First-principles data

Calculations on a Zn atom (bonded to 4 O; 3.55 Å from the defect) at an O vacancy (charge +2; the missing O was bonded to 2 In, 1 Ga and 1 Zn; nearest metals Zn at 2.2 Å, In at 2.5 Å, In at 2.6 Å, Ga at 3.0 Å and Ga at 3.3 Å) in amorphous InGaZnO4 of low density (5.53 g/cm³) with LAK on r²SCAN geometries (remark: such values missed their lab check; a learned potential made the glass; includes a lasting rearrangement of the glass) yield a ⁶⁷Zn quadrupolar coupling constant C_Q of 20.5 MHz.

Calculations on a Zn atom (bonded to 5 O at 1.99 to 2.17 Å) in amorphous 2:1:2 indium-gallium-zinc oxide (sample 3, generated by quenching, no defect introduced) with LAK on r²SCAN geometries (remark: such values missed their lab check; a learned potential made the glass) yield a ⁶⁷Zn quadrupolar coupling constant C_Q of -10.2 MHz.

With DFT (r2SCAN), we obtain for a Zn atom (bonded to 5 O; 3.71 Å from the defect) at an O vacancy (charge 0; the missing O was bonded to 2 Ga and 1 Zn; nearest metals Ga at 1.4 Å, Ga at 1.6 Å, Zn at 1.7 Å, Ga at 3.1 Å and Ga at 3.5 Å) in amorphous 1:1:4 indium-gallium-zinc oxide (remark: such values missed their lab check; a learned potential made the glass) a ⁶⁷Zn quadrupolar coupling constant C_Q of 14.1 MHz and an electric-field-gradient (EFG) asymmetry η of 0.10.

With HSE06 on r²SCAN geometries, we obtain for a Zn atom (bonded to 4 O; 3.93 Å from the defect) (the higher in coupling of 2 such) at an O vacancy holding one H (charge +1; as H on metal; the missing O was bonded to 1 In and 3 Zn; nearest metals Zn at 1.9 Å, Zn at 1.9 Å, Zn at 2.5 Å, In at 2.7 Å and In at 3.3 Å) in amorphous oxide of In and Zn in the atomic ratio 1:3 (remark: such values missed their lab check; a learned potential made the glass; the structure isn't a minimum in HSE06) a ⁶⁷Zn quadrupolar coupling constant C_Q of 19.6 MHz.

With LAK on r²SCAN geometries, we obtain for a Zn atom (bonded to 3 O; 3.64 Å from the defect) at interstitial H (charge -1; as H on metal; nearest metals Ga at 1.7 Å, Ga at 1.8 Å, Ga at 3.2 Å, Ga at 3.3 Å and Ga at 3.6 Å) in amorphous oxide of Ga and Zn in the atomic ratio 2:1 (remark: such values missed their lab check; a learned potential made the glass; usually not the lowest form at this charge; includes a lasting rearrangement of the glass) a ⁶⁷Zn quadrupolar coupling constant C_Q of 57.0 MHz.

With HSE06 on r²SCAN geometries, we obtain for a Zn atom (bonded to 3 O; to 4 O without the defect; 2.48 Å from the defect) at an O vacancy holding one H (charge +1; as H on metal; the missing O was bonded to 2 In, 1 Ga and 1 Zn; nearest metals Ga at 1.8 Å, In at 2.1 Å, Zn at 2.5 Å, In at 2.5 Å and In at 3.6 Å) in amorphous In-Ga-Zn oxide (In:Ga:Zn = 2:3:1) (remark: such values missed their lab check; a learned potential made the glass) a ⁶⁷Zn quadrupolar coupling constant C_Q of 51.1 MHz.

Calculations on a Zn atom (bonded to 4 O; to 6 O without the defect; 2.44 Å from the defect) at interstitial H (charge +1; as a hydroxyl; nearest metals Zn at 2.4 Å, Zn at 2.4 Å, In at 2.7 Å, In at 2.8 Å and In at 2.8 Å) in amorphous In-Ga-Zn oxide (In:Ga:Zn = 2:1:3) with HSE06 on r²SCAN geometries (remark: such values missed their lab check; a learned potential made the glass) yield a ⁶⁷Zn quadrupolar coupling constant C_Q of 23.0 MHz.

With HSE06 on r²SCAN geometries, we obtain for a Zn atom (bonded to 4 O at 1.90 to 2.01 Å) in amorphous In-Ga-Zn oxide (In:Ga:Zn = 5:1:3) (defect-free, quenched sample 2) (remark: such values missed their lab check; a learned potential made the glass) a ⁶⁷Zn quadrupolar coupling constant C_Q of 17.2 MHz.

With LAK on r²SCAN geometries, we obtain for a Zn atom (bonded to 4 O; 2.96 Å from the defect) at an O vacancy (charge +2; the missing O was bonded to 1 In, 1 Ga and 2 Zn; nearest metals Zn at 2.0 Å, Ga at 2.1 Å, In at 2.3 Å, Zn at 2.8 Å and Zn at 3.0 Å) in amorphous 5:1:6 indium-gallium-zinc oxide (remark: such values missed their lab check; a learned potential made the glass) a ⁶⁷Zn quadrupolar coupling constant C_Q of 21.1 MHz.

With LAK on r²SCAN geometries, we obtain for a Zn atom (bonded to 5 O; to 4 O without the defect; 3.99 Å from the defect) at an O vacancy holding one H (charge +1; as H on metal; the missing O was bonded to 2 In and 2 Zn; nearest metals Zn at 2.0 Å, Zn at 2.1 Å, In at 2.1 Å, In at 2.4 Å and Zn at 3.4 Å) in amorphous oxide of In and Zn in the atomic ratio 1:2 (remark: such values missed their lab check; a learned potential made the glass) a ⁶⁷Zn quadrupolar coupling constant C_Q of -15.8 MHz.

Calculations on a Zn atom (bonded to 4 O; 3.38 Å from the defect) at interstitial H (charge +1; as a hydroxyl; nearest metals Ga at 2.3 Å, Zn at 2.4 Å, Ga at 3.3 Å, Zn at 3.3 Å and Zn at 3.4 Å) in amorphous 1:3:2 indium-gallium-zinc oxide with HSE06 on r²SCAN geometries (remark: such values missed their lab check; a learned potential made the glass) yield a ⁶⁷Zn quadrupolar coupling constant C_Q of -7.9 MHz.

Calculations on a Zn atom (bonded to 4 O; to 5 O without the defect; 2.49 Å from the defect) at an O vacancy holding one H (charge +1; as H on metal; the missing O was bonded to 3 In and 1 Zn; nearest metals In at 2.0 Å, Zn at 2.5 Å, In at 2.6 Å, In at 2.8 Å and In at 3.0 Å) in amorphous oxide of In and Zn in the atomic ratio 5:1 with LAK on r²SCAN geometries (remark: such values missed their lab check; a learned potential made the glass) yield a ⁶⁷Zn quadrupolar coupling constant C_Q of 36.9 MHz.

With LAK on r²SCAN geometries, we obtain for a Zn atom (bonded to 4 O; 2.41 Å from the defect) at an O vacancy holding two H (charge +2; as one H on metal and a hydroxyl; the missing O was bonded to 1 In, 1 Ga and 1 Zn; nearest metals Ga at 2.1 Å, Zn at 2.5 Å, In at 2.7 Å, Zn at 3.3 Å and Ga at 3.5 Å) in amorphous 1:3:6 indium-gallium-zinc oxide (remark: such values missed their lab check; a learned potential made the glass; the sign means little, as η is near 1) a ⁶⁷Zn quadrupolar coupling constant C_Q of 19.8 MHz.

With DFT (r2SCAN), we obtain for a Zn atom (bonded to 5 O at 1.97 to 2.37 Å) in amorphous In-Zn oxide (In:Zn = 1:1) (defect-free, quenched sample 4) (remark: such values missed their lab check; a learned potential made the glass) a ⁶⁷Zn quadrupolar coupling constant C_Q of 13.0 MHz and an electric-field-gradient (EFG) asymmetry η of 0.34.

With LAK on r²SCAN geometries, we obtain for a Zn atom (bonded to 4 O at 1.92 to 2.05 Å) in amorphous 3:1:2 indium-gallium-zinc oxide (sample 3, generated by quenching, no defect introduced) (remark: such values missed their lab check; a learned potential made the glass) a ⁶⁷Zn quadrupolar coupling constant C_Q of 10.9 MHz.

With DFT (r2SCAN), we obtain for a Zn atom (bonded to 5 O and 1 H; to 5 O without the defect; 1.81 Å from the defect) at interstitial H (charge -1; as H on metal; nearest metals Zn at 1.7 Å, Zn at 1.8 Å, In at 2.1 Å, In at 3.1 Å and In at 3.3 Å) in amorphous 2:1:1 indium-gallium-zinc oxide (remark: such values missed their lab check; a learned potential made the glass; usually not the lowest form at this charge) a ⁶⁷Zn quadrupolar coupling constant C_Q of -10.4 MHz and an electric-field-gradient (EFG) asymmetry η of 0.33.

With DFT (r2SCAN), we obtain for a Zn atom (bonded to 4 O; 3.07 Å from the defect) at interstitial H (charge -1; as H on metal; nearest metals Zn at 1.7 Å, In at 2.0 Å, Zn at 2.5 Å, Ga at 3.1 Å and Zn at 3.1 Å) in amorphous 1:1:2 indium-gallium-zinc oxide (remark: such values missed their lab check; a learned potential made the glass; usually not the lowest form at this charge) a ⁶⁷Zn quadrupolar coupling constant C_Q of 25.5 MHz and an electric-field-gradient (EFG) asymmetry η of 0.28.

With r²SCAN with semicore states, we obtain for a Zn atom (bonded to 4 O at 1.93 to 2.05 Å) in amorphous oxide of In and Zn in the atomic ratio 1:5 (sample 1, generated by quenching, no defect introduced) (remark: such values missed their lab check; a learned potential made the glass) a ⁶⁷Zn quadrupolar coupling constant C_Q of 19.6 MHz.

With HSE06 on r²SCAN geometries, we obtain for a Zn atom (bonded to 4 O; 3.29 Å from the defect) at interstitial H (charge -1; as a hydroxyl; nearest metals Zn at 2.6 Å, Ga at 2.6 Å, In at 2.8 Å, Ga at 2.9 Å and Zn at 3.3 Å) in amorphous 3:2:1 indium-gallium-zinc oxide (remark: such values missed their lab check; a learned potential made the glass; metals trap two of the electrons, and in HSE06 such forms are almost never as stable as charge +1; includes a lasting rearrangement of the glass) a ⁶⁷Zn quadrupolar coupling constant C_Q of 23.7 MHz.

With r²SCAN with semicore states, we obtain for a Zn atom (bonded to 4 O at 1.94 to 2.12 Å) in amorphous 4:2:3 indium-gallium-zinc oxide (sample 2, generated by quenching, no defect introduced) (remark: such values missed their lab check; a learned potential made the glass) a ⁶⁷Zn quadrupolar coupling constant C_Q of 31.9 MHz.